Simulation summary

## Fr₄HfTe₄ (110) (space group I4̄2m, No. 121), film 21.9 angstroms in thickness
GGA-PBEsol results
E_vac − E_VBM: 4.02 eV

## Sr₂HfTe₄ (010) (space group Pbam, No. 55), film 13.1 angstroms in thickness
r²SCAN results
E_vac − E_VBM: 4.68 eV

## ScCuSe₂ (112̄0) (space group P3m1, No. 156), film 15.5 angstroms in thickness
HISS results
E_vac − E_VBM: 5.73 eV

## Y₃AsS₂ (101̄0) (space group P3̄m1, No. 164), film 3.4 angstroms in thickness
HSE results
remark: doubtful: the k-points may have missed a band edge, or a crossing of bands
E_vac − E_VBM: 4.55 eV

## orthorhombic AgInS₂ (100), film 10.5 angstroms in thickness
r²SCAN results
E_vac − E_VBM: 5.92 eV

## Ga₄BP₄Sb (112̄0) (space group R3m, No. 160), film 3.8 angstroms in thickness
HSE results
E_vac − E_VBM: 5.72 eV

## Gd2O3, (11-20) film, about 7 Å thick
HSE results
E_vac − E_VBM: 5.00 eV

## Sr₂Nb₂O₇ (110) (space group C2/m, No. 12), film 11.2 angstroms in thickness
GGA-PBEsol results
E_vac − E_VBM: 6.17 eV

## InGaAl2P4 (space group I-42m), (100) surface, 8.4 Å film
r2SCAN+rVV10 results
E_vac − E_VBM: 5.59 eV

## Li₃AcBi₂ (112̄0) (space group P3̄m1, No. 164), film 9.5 angstroms in thickness
GGA-PBEsol results
E_vac − E_VBM: 3.67 eV

## Mg₂PbF₆ (112̄0) (space group P3̄1m, No. 162), film 10.6 angstroms in thickness
HSEsol results
E_vac − E_VBM: 8.68 eV

## ScAlO₃, (010) slab, thickness: approx. 8 Å, indexing: ordered cell, substitution: Y for outermost Sc
HISS+SOC results
E_vac − E_VBM: 6.27 eV

## Ag₂PdCoF₆ (110) (space group P1̄, No. 2), film 12.8 angstroms in thickness
HSEsol results
E_vac − E_VBM: 6.17 eV

## MnRhCl₆ (space group C2, No. 5), 2D slab, 2-layer stack
MS-PBEl results
E_vac − E_VBM: 6.53 eV

## Li₃TaO₄ (010) (space group C2/m, No. 12), film 4.6 angstroms in thickness
GGA-PBEsol results
E_vac − E_VBM: 5.85 eV

## In₃Ga₂P₂As₃ (010) (space group Cm, No. 8), film 4.1 angstroms in thickness
r²SCAN results
E_vac − E_VBM: 5.49 eV

## Ca₅Pb₃ (101̄1) (space group P6₃/mcm, No. 193), film 10.4 angstroms in thickness
HSE results
E_vac − E_VBM: 2.94 eV

## AgCuGeSe₃ (010) (space group Cc, No. 9), film 18.1 angstroms in thickness
HSE results
E_vac − E_VBM: 5.52 eV

## Rb3Li2I5 (space group Immm), (010) surface, 6.1 Å film
HSE results
E_vac − E_VBM: 6.13 eV

## LiBaBi (100) (space group P4/nmm, No. 129), film 12.4 angstroms in thickness
GGA-PBEsol results
E_vac − E_VBM: 2.93 eV

## Ba₂ThCu₂Se₅ (010) (space group C2/m, No. 12), film 8.4 angstroms in thickness
GGA-PBEsol results
E_vac − E_VBM: 4.12 eV

## Ga5NP4 (space group Imm2), (100) surface, 5.6 Å film
r²SCAN results
E_vac − E_VBM: 5.53 eV

## Y₂Te₃ (001) (space group Fddd, No. 70), film 6.4 angstroms in thickness
vdW-DF3-opt2 results
E_vac − E_VBM: 4.97 eV

## Cd₂Zn₃S₄Se (100) (space group Imm2, No. 44), film 3.9 angstroms in thickness
r²SCAN results
E_vac − E_VBM: 6.09 eV